[PBEsol] ordered PbS0.2Se0.4Te0.4 (R3m, no. 160) (remark: without LO-TO splitting): ω_max(Γ) = 193 1/cm